Simulation summary

- Cu (Fm-3m), large monolayer island on the (111) surface, unreconstructed, Wulff shape at 0 K from the A step (close-packed, with a square microfacet), the B step (close-packed, with a triangular microfacet) and the open step along [11-2]: PBEsol (remark: the same calculation in r2SCAN+rVV10 missed its lab check) greatest island width divided by narrowest island width 1.15, ratio of total A-step length to island perimeter, L_A/L_tot 45 %, fraction of the island perimeter occupied by B steps 53 %, fraction of the island perimeter made up of open steps along [11-2] 2 %
- cubic tantalum metal (Ta) (Im-3m, No. 229), large single-layer 2D island on the (110) terrace, reconstruction neglected, 2D equilibrium crystal shape at 0 K from ledges along [1-10], [1-11] and [001]: LDA on rescaled PBEsol geometries (remark: the same calculation in r2SCAN+rVV10 missed its lab check) greatest island width divided by narrowest island width 1.33, island perimeter fraction of [1-10]-oriented steps 11 %, island perimeter fraction of [1-11]-oriented steps 49 %, island perimeter fraction of [001]-oriented steps 39 %
- cubic iridium (Ir) (Fm-3m, No. 225), large single-layer 2D island on the (100) terrace, reconstruction neglected, 2D equilibrium crystal shape at 0 K from ledges along [010] and [011]: PBEsol (remark: the same calculation in r2SCAN+rVV10 missed its lab check; not converged with the slab's thickness or the k-mesh) greatest island width divided by narrowest island width 1.41, island perimeter fraction of [010]-oriented steps 0.0 %, island perimeter fraction of [011]-oriented steps 100 %
- NiAl (Pm-3m), large monolayer island on the (110) surface, unreconstructed, Wulff shape at 0 K from the step along [1-10], the step along [1-11] and the step along [001]: r2SCAN+rVV10 on rescaled PBEsol geometries (remark: this method missed its lab check) greatest island width divided by narrowest island width 1.47, island perimeter fraction of [1-10]-oriented steps 41 %, island perimeter fraction of [1-11]-oriented steps 7 %, island perimeter fraction of [001]-oriented steps 51 %